Computed values

Within r²SCAN, the (101̄3) hexagonal Hf₂BN surface (P6̄m2) is found to have a surface energy σ of 2.5 J/m2.